DFT results

Compound & Space group & System & Method & Remark & Result & experiment \\
\hline
rhombohedral ZnMn2C(11-20) surface & #160 & 7.0 Å film & MACE-MPA-0 (machine-learned potential) & - & surface energy 2.07 J/m² & - \\
tetragonal Au4Pt5(100) surface & #139 & 8.5 Å film & LDA & - & work function 5.28 eV & - \\
Rh3Ti2 & - & (001) slab, about 8 Å thick & WC & - & density of states within about 0.2 eV of the Fermi level 1.000 states/eV per atom & - \\
Si2Te & - & sheet & r²SCAN & - & work function 4.16 eV & - \\
rhombohedral Cr3WHf2 & #166 & zirconium dopant on a hafnium site (ZrHf), 25% Zr & LDA & - & density of states within about 0.4 eV of the Fermi level 0.675 states/eV per atom & - \\
Y5Ir2 & C2/c & (001) surface, 3.5 Å film & LDA & doubtful: it includes the strain energy of another functional's geometry & surface energy 1.48 J/m² & - \\
tetragonal AlIr4(101) surface & #87 & 9.7 Å film & r²SCAN & - & mean distance to the nearest neighbour 2.566 Å; distance between the film's outermost nuclei 8.728 Å; shortest distance between two atoms 2.449 Å & - \\
orthorhombic Mo2Ti3Si3 & #38 & neutral silicon vacancy (VSi) (site 3 of 4), 32-atom cell, from the pure elements & PET-OMat-S (machine-learned potential) & - & defect formation energy 3.45 eV & - \\
monoclinic Pb4Se3 & #12 & - & GGA-PBEsol & - & volume 28.8 Å³ per atom & - \\
cubic Pd7Fe & #225 & nickel dopant on an iron site (NiFe), 1 in 4 & r²SCAN & - & substitution energy 0.68 eV & - \\
RbO2F2 & C2/m & (100) surface, 6.7 Å film & HSE06 & - & theoretical band gap 0.00 eV & - \\
PtCoSe4 & - & gallium dopant on a cobalt site (GaCo) in a sheet, 1 in 6 & GGA-PBEsol & - & substitution energy -0.24 eV & - \\
triclinic Zn3Sb2 (trizinc diantimonide) & #2 & (100) surface, 16.9 Å film & HSE06 & - & ionization potential 4.70 eV & - \\
monoclinic PdY2Ge(110) surface & #11 & 10.0 Å film & HSEsol & - & work function 4.26 eV & - \\
tetragonal YLiS2 & #141 & - & HSE06 & - & energy of formation -2.04 eV per atom & - \\
TiCo2Al3 & P4/mmm & Pb substituting for Al (8-fold site), 1 in 12 & vdW-DF3-opt2 & - & density of states within about 0.4 eV of the Fermi level 0.679 states/eV per atom & - \\
trigonal SnFe5 & #164 & - & LDA & - & theoretical band gap 0.00 eV & - \\
tetragonal RuNb & - & - & optB88-vdW & - & density of states within about 0.4 eV of the Fermi level 1.161 states/eV per atom & - \\
In2HfSiO7 & Cm & - & LDA & - & mean electron mass 0.41 electron masses & - \\
orthorhombic Cu2SrO3 & #65 & ruthenium dopant on a copper site (RuCu), 1 in 12 & r²SCAN & doubtful: two programs disagree under PBEsol & density of states within about 0.4 eV of the Fermi level 0.193 states/eV per atom; net spin moment of the cell 2.783 μB; largest spin moment on one atom 1.829 μB & - \\
Rh3Al & P4/mbm & neutral Rh vacancy (13-fold site), 32-atom cell & optPBE-vdW & - & density of states within about 0.4 eV of the Fermi level 0.910 states/eV per atom & - \\
tetragonal Ca3AsClBr2 & #123 & germanium dopant on an arsenic site (GeAs), 1 in 4 & r²SCAN & - & lattice constant a 5.837 Å; lattice constant c 5.960 Å; mean distance from the doped site to its 6 nearest neighbours 2.961 Å; change in volume per atom 0.673 % & - \\
24R-silicon carbide & - & germanium dopant on a carbon site (GeC) (site 3 of 8), 3.12% Ge & r²SCAN & - & lattice constant a 3.105 Å; lattice constant c 60.96 Å; mean distance from the doped site to its 4 nearest neighbours 2.139 Å; change in volume per atom 2.633 % & - \\
cubic AlCuPtMn(110) surface & #216 & 4.2 Å film & PBEsol+SOC & - & largest spin moment on one atom 3.904 μB; largest orbital moment on one atom, in size 0.033 μB & - \\
orthorhombic Ga6PdRu5 & #71 & - & PET-OMat-S (machine-learned potential) & - & bulk modulus 184 GPa & - \\
monoclinic Au5PdCa6 & #12 & barium dopant on a calcium site (BaCa) (next to 6 Au and 2 Pd), 1 in 18 & optB88-vdW & doubtful: it includes the strain energy of another functional's geometry & substitution energy 0.62 eV & - \\
ordered inverse spinel zinc orthotitanate & - & vanadium dopant on a titanium site, 1 in 4 & GGA-PBEsol & - & substitution energy 2.38 eV & - \\
HfNAt & - & ultrathin sheet & HSE06 & - & ionization potential 5.67 eV & - \\
beta-PbO2 & P42/mnm & Lu substituting for Pb, 25% Lu & r2SCAN+rVV10 & - & theoretical widest gap near the Fermi level 0.273 eV; theoretical gap between filled and empty levels 0.000 eV & undoped PbO2 (β, P42/mnm): optical gap 1.7 eV \\
orthorhombic Co6FeMn5(010) surface & #65 & 17.9 Å film & HSE06 & - & work function 3.94 eV & - \\
monoclinic Al2CaBa2P4 & #12 & - & GGA-PBEsol & - & energy of formation -1.01 eV per atom & - \\
Zr3Au & P4/mmm & (110) surface, 9.0 Å film & PET-OMAD-S (machine-learned potential) & - & surface energy 1.51 J/m² & - \\